Calculated properties

Within PW91, a sheet of Sn2SSe3 is found to have a m$_{h}$* (harmonic average over directions) of 0.381 m_0.

Within DFT-PBE, GeSiO4 [P21] (+0.75% shear strain between [001] and [010]) (remark: doubtful) is found to have a m$_{h}$* (harmonic average over directions) of 2.857 m_0.

ordered W$_{0.5}$Mo$_{0.5}$Se$_{2}$ [Pmmn] ((010)-plane biaxial strain: -0.5%) was studied in DFT-PBE, where its m$_{h}$* (harmonic average over directions) equals 0.880 m_0.

LaYAlScO$_{6}$ [R3] was studied in DFT-PBEsol (remark: doubtful), where its m$_{h}$* (harmonic average over directions) equals 1.905 m_0.

10H-SiC [P3m1] (ε_[1-100] = -1%, uniaxial) was studied in DFT-r2SCAN, where its m$_{h}$* (harmonic average over directions) equals 0.668 m_0, its energy relative to the unstrained structure equals 1.675 meV atom⁻¹ and its tension-positive uniaxial stress equals -5.065 GPa. When unstrained SiC (4H, P63mc) is measured, the hole mass is 1 m_e (density-of-states).

AgPO$_{3}$ [Fd-3m] was studied in DFT-PBEsol (remark: doubtful), where its m$_{h}$* (harmonic average over directions) equals 1.541 m_0.

Within DFT-PBE, HfTi2SiO8 [Pmmm] is found to have a m$_{h}$* (harmonic average over directions) of 2.327 m_0.

In5AlP6 [P3m1] was studied in SCAN, where its m$_{h}$* (harmonic average over directions) equals 0.189 m_0.

trigonal kalsilite (KAlSiO$_{4}$) ((0001)-plane biaxial strain: -1%) was studied in GLLB-SC (remark: doubtful), where its m$_{h}$* (harmonic average over directions) equals 2.140 m_0.

InGa$_{4}$AlN$_{6}$ [Cm] was studied in DFT-PBEsol, where its m$_{h}$* (harmonic average over directions) equals 0.487 m_0.

InGaZnO$_{4}$ [R3m] was studied in DFT-PBE (remark: doubtful), where its m$_{h}$* (harmonic average over directions) equals 0.989 m_0.

Li4AgBr5 [I4/mmm] (at 0.5 GPa) was studied in DFT-PBE, where its m$_{h}$* (harmonic average over directions) equals 0.511 m_0.

Within DFT-PBE, ordered ZnSn$_{0.5}$Si$_{0.5}$N$_{2}$ [Pc] is found to have a m$_{h}$* (harmonic average over directions) of 0.525 m_0.

Within DFT-PBE, YGa$_{2}$N$_{3}$ [Cmcm] is found to have a m$_{h}$* (harmonic average over directions) of 0.276 m_0.

Within DFT-r2SCAN, TaSbO$_{5}$ [P1] (P1-type order, 67% pairs of dissimilar atoms) (remark: doubtful) is found to have a m$_{h}$* (harmonic average over directions) of 2.139 m_0.

Within DFT-PBEsol, GeSi$_{2}$O$_{6}$ [C2] (remark: doubtful) is found to have a m$_{h}$* (harmonic average over directions) of 3.455 m_0.

Within DFT-PBE, Y$_{3}$NbO$_{7}$ [Cmmm] (pressurized to 10 GPa) is found to have a m$_{h}$* (harmonic average over directions) of 1.508 m_0.

ScGe2TaO6 [Fm-3m] (at 3 GPa) was studied in DFT-PBE (remark: doubtful), where its m$_{h}$* (harmonic average over directions) equals 1.629 m_0.

Within PBE+D3(BJ), ordered In$_{0.5}$Ga$_{0.5}$S [R3m] ((0001)-plane biaxial strain: -1%) is found to have a m$_{h}$* (harmonic average over directions) of 0.335 m_0, an energy relative to the unstrained structure of 1.809 meV atom⁻¹ and an average in-plane stress (tensile positive) of -1.139 GPa.

Within GFN1-xTB (tight binding), AlB5N6 [Amm2] (at 2 GPa) (remark: doubtful) is found to have a m$_{h}$* (harmonic average over directions) of 1.802 m_0.

GaB$_{3}$N$_{3}$As [Cm] was studied in rev-vdW-DF2, where its m$_{h}$* (harmonic average over directions) equals 0.387 m_0.

Within rev-vdW-DF2, ordered MoSe$_{0.5}$Te$_{1.5}$ [P-6m2] ((0001)-plane biaxial strain: -1%) (remark: doubtful) is found to have a m$_{h}$* (harmonic average over directions) of 1.744 m_0.

Within DFT-r2SCAN, Ba2ZrTiO6 [Fm-3m] (-1% uniaxial strain along [111]) (remark: doubtful) is found to have a m$_{h}$* (harmonic average over directions) of 1.251 m_0.

Within DFT-r2SCAN, ordered In$_{0.875}$Al$_{0.125}$P$_{0.875}$As$_{0.125}$ [Pm] (+1.5% (001) biaxial strain, out-of-plane dimension fixed) is found to have a m$_{h}$* (harmonic average over directions) of 0.183 m_0, an energy relative to the unstrained structure of 5.750 meV atom⁻¹ and an average in-plane stress (tensile positive) of 2.377 GPa.